DFT results

crystal; symmetry; system; method; result
CuAlNCl; P3m1; -; DFT (PBE); "elastic constant C33 201.6 GPa; elastic constant C44 17.65 GPa; ν_VRH 0.336; longitudinal wave velocity of the polycrystalline aggregate 6.279 km/s; shear sound speed (polycrystalline) 3.119 km/s; Debye temperature from elastic constants 430.1 K"
WMo; Imma; (001) surface, 4.4 Å film; DFT (r2SCAN); DOS within ~0.2 eV of EF 0.808 states/eV per atom
L12 Ni3Fe; Pm-3m; (111) surface, 8.2 Å film; DFT (PBE); "DOS within ~0.2 eV of EF 0.857 states/eV per atom; spin polarization near the Fermi level -68.55 %; largest local magnetic moment (spin contribution) 2.958 μB"
Li2TaSbO6; R3; Hf_Ta center, 1 of 4 replaced; r2SCAN0; "calculated E_LUMO − E_HOMO 0.000 eV; net magnetic moment of the simulation cell (spin only) 1 μB; largest local magnetic moment (spin contribution) 0.166 μB"